Simulation summary

the gas-phase dissociative electron attachment e⁻ + SiF2(OiPr) → SiF2⁻ + OiPr
functional: PBE0-D3(BJ)//ωB97X-D3(BJ)
remark: not checked against measurements
thermochemical threshold Eth(0 K): 2.48 eV

reactant-side complex (gas-phase ligand exchange, RhF6 + Si2H6 → RhHF5 + SiH3SiH2F), quartet state
functional: ωB97X-D3(BJ)
d(Si–F) for the bond formed by the reaction: 1.72 Å
MBO(Si–F) for the bond formed during the reaction: 0.67

amorphous Ga-Zn oxide (Ga:Zn = 1:1), O atom (neighbours Ga at 1.90 Å (which has 4 O), Zn at 1.95 Å (3 O), Zn at 2.03 Å (4 O), Zn at 2.14 Å (4 O); 3.86 Å from the defect) at an O vacancy holding one H (charge 0; as H on metal; the missing O was bonded to 2 Ga and 1 Zn; nearest metals Ga at 1.6 Å, Ga at 1.9 Å, Zn at 2.5 Å, Zn at 3.0 Å and Zn at 3.3 Å)
functional: LAK on r²SCAN geometries
remark: not checked against measurements; a learned potential made the glass; this form is never the stable one in HSE06
¹⁷O a_iso: -30.0 MHz
¹⁷O hyperfine tensor eigenvalue closest to zero: -21.3 MHz
oxygen-17 principal hyperfine parameter A of intermediate magnitude: -21.5 MHz
principal ¹⁷O HFCC (largest in magnitude): -47.3 MHz

pristine m-HfO2(001), ordered monolayer of the thiol C12H10S (R-SH → RS* + H*, R = biphenyl-4-yl, H* on a surface anion)
functional: BEEF-vdW on rev-vdW-DF2 geometries
remark: this kind of calculation missed its lab check; at one density or more, includes a rearrangement of the surface
more stable of the coverages 2.53 and 3.79 by energy per molecule: 2.53 molecules/nm²

gas-phase dissociation PHMe → PH + CH3
functional: CCSD(T)//ωB97X-D3(BJ)
remark: not checked against measurements
BDE(0 K): 2.79 eV

Au2GaMg in P63/mmc
functional: PBEsol + Boltzmann transport
remark: the same calculation in r2SCAN missed its lab check
ρa(673 K), phonon-limited: 14.8 μΩ·cm
phonon-limited electrical resistivity along c at 673 K: 44.1 μΩ·cm
directionally averaged electron-phonon resistivity at 673 K: 19.1 μΩ·cm

amorphous InGaZnO_x (In/Ga/Zn molar ratio 5/1/3), H atom (neighbours In at 1.94 Å (which has 4 O), In at 2.06 Å (5 O); nearest O at 2.78 and 2.83 Å) at an O vacancy holding two H (charge 0; as two H on metals; the missing O was bonded to 2 In and 1 Zn; nearest metals In at 2.1 Å, In at 2.1 Å, Zn at 2.2 Å, In at 3.2 Å and Zn at 3.2 Å)
functional: LAK on r²SCAN geometries
remark: such values missed their lab check, which had only other elements; a learned potential made the glass
²H QCC (C_Q): 0.045 MHz
electric field gradient asymmetry parameter: 0.32

clean NiSi(010) surface (indexed in Pnma with b as the shortest axis), Cl atom (in Cl3Si; bonded to Si, and to Ni of the surface) of reacted SiCl4 (split into Cl3Si (on Ni and Si) and Cl (on Si)), adsorption density 0.89 nm⁻²
functional: PBEsol ΔSCF on r²SCAN+rVV10 geometries
remark: not checked against measurements; the thin slab distorts; the surface is metastable, as it has a lower form; other products may be lower
Cl 2p3/2 core-level shift (CLS) from Cl bound to Si in gas-phase SiCl4 after conversion to the vacuum scale by adding the adsorbate-free surface's work function: -2.45 eV